[r²SCAN] amorphous Hf-Ti-Zr-O (cation ratio Hf:Ti:Zr = 50:42:8) (remark: a learned potential made the glass): DC dielectric constant = 21.8
[r²SCAN] amorphous silicon boron oxide (Si0.94B0.06O1.97) (remark: a learned potential made the glass): DC dielectric constant = 3.73
[r²SCAN] amorphous Zr50Hf27La23 oxide (remark: a learned potential made the glass): DC dielectric constant = 23.7
[r²SCAN] amorphous silicon potassium sodium oxide (K/(Si+K+Na) = 0.3, Na/(Si+K+Na) = 0.2) (remark: a learned potential made the glass): DC dielectric constant = 6.05
[r²SCAN] amorphous La60Zr40 oxynitride with 10% N (remark: a learned potential made the glass): DC dielectric constant = 25.7
[r²SCAN] amorphous gallium(III) oxide (remark: a learned potential made the glass): DC dielectric constant = 11.3
[r²SCAN] amorphous aluminum silicon yttrium oxide (Si/(Al+Si+Y) = 0.22, Y/(Al+Si+Y) = 0.17) (remark: a learned potential made the glass): DC dielectric constant = 8.75
[r²SCAN] amorphous GeSe9 (remark: a learned potential made the glass): DC dielectric constant = 7.80
[r²SCAN] amorphous HfLuAlON (29.3 at.% Hf, 6.4 at.% Lu, 4.4 at.% Al, 29.9 at.% O and 29.9 at.% N) (remark: a learned potential made the glass): DC dielectric constant = 23.6
[r²SCAN] amorphous SiYAlON (15 at.% Si, 14.5 at.% Y, 13.2 at.% Al, 28.6 at.% O and 28.6 at.% N) (remark: a learned potential made the glass): DC dielectric constant = 13.2
[r²SCAN] amorphous Ta56Nb30Bi14 oxide (remark: a learned potential made the glass): DC dielectric constant = 20.1
[r²SCAN] amorphous In60Ga26Al14 oxide (remark: a learned potential made the glass): DC dielectric constant = 14.7
[r²SCAN] amorphous SiYAlON (21.3 at.% Si, 11.4 at.% Y, 5.3 at.% Al, 50.9 at.% O and 11.2 at.% N) (remark: a learned potential made the glass): DC dielectric constant = 9.40
[r²SCAN] amorphous lanthanum titanium oxide (Ti/(La+Ti) = 0.37) (remark: a learned potential made the glass): DC dielectric constant = 22.2
[r²SCAN] amorphous zinc silicon tungsten gallium oxide (Si/(Zn+Si+W+Ga) = 0.3, W/(Zn+Si+W+Ga) = 0.2, Ga/(Zn+Si+W+Ga) = 0.05) (remark: a learned potential made the glass): DC dielectric constant = 8.62
[r²SCAN] amorphous zinc silicon tungsten tin oxide (Si/(Zn+Si+W+Sn) = 0.29, W/(Zn+Si+W+Sn) = 0.2, Sn/(Zn+Si+W+Sn) = 0.12) (remark: a learned potential made the glass): DC dielectric constant = 9.71
[r²SCAN] amorphous zirconium lead oxide (Pb/(Zr+Pb) = 0.28) (remark: a learned potential made the glass): DC dielectric constant = 22.7
[r²SCAN] amorphous SiBMgON (24.9 at.% Si, 10.9 at.% B, 3.1 at.% Mg, 45.3 at.% O and 15.9 at.% N) (remark: a learned potential made the glass): DC dielectric constant = 5.15
[r²SCAN] amorphous silicon boron oxide (Si0.84B0.16O1.92) (remark: a learned potential made the glass): DC dielectric constant = 3.64
[r²SCAN] amorphous Hf70Sc18Al12 oxynitride with 50% N (remark: a learned potential made the glass): DC dielectric constant = 26.4
[r²SCAN] amorphous silicon boron aluminum oxide (B/(Si+B+Al) = 0.27, Al/(Si+B+Al) = 0.08) (remark: a learned potential made the glass): DC dielectric constant = 3.76
[r²SCAN] amorphous SiON (36.1 at.% Si, 47.3 at.% O and 16.6 at.% N) (remark: a learned potential made the glass): DC dielectric constant = 4.79
[r²SCAN] amorphous tantalum silicon oxide (Ta0.78Si0.22O2.39) (remark: a learned potential made the glass): DC dielectric constant = 14.6
[r²SCAN] amorphous SiBAlON (29.9 at.% Si, 6 at.% B, 4 at.% Al, 30.6 at.% O and 29.4 at.% N) (remark: a learned potential made the glass): DC dielectric constant = 5.98
[r²SCAN] amorphous Si50K26Na24 oxide (remark: a learned potential made the glass): DC dielectric constant = 6.52
[r²SCAN] amorphous hafnium titanium lanthanum oxide (Ti/(Hf+Ti+La) = 0.23, La/(Hf+Ti+La) = 0.2) (remark: a learned potential made the glass): DC dielectric constant = 22.6
[r²SCAN] amorphous LaZrON (28.8 at.% La, 12.3 at.% Zr, 41.2 at.% O and 17.7 at.% N) (remark: a learned potential made the glass): DC dielectric constant = 25.8
[r²SCAN] amorphous silicon boron zirconium oxide (B/(Si+B+Zr) = 0.19, Zr/(Si+B+Zr) = 0.15) (remark: a learned potential made the glass): DC dielectric constant = 5.30
[r²SCAN] amorphous SiSrON (31.6 at.% Si, 3.5 at.% Sr, 61 at.% O and 3.9 at.% N) (remark: a learned potential made the glass): DC dielectric constant = 5.23
[r²SCAN] amorphous SiAlCaON (26.2 at.% Si, 9.1 at.% Al, 2.7 at.% Ca, 48.3 at.% O and 13.6 at.% N) (remark: a learned potential made the glass): DC dielectric constant = 6.22
[r²SCAN] amorphous silicon potassium boron oxide (K/(Si+K+B) = 0.3, B/(Si+K+B) = 0.14) (remark: a learned potential made the glass): DC dielectric constant = 5.56
[r²SCAN] amorphous Te-Se-P-Ge (35 at.% Se, 15 at.% P and 11 at.% Ge, balance Te) (remark: a learned potential made the glass): DC dielectric constant = 17.6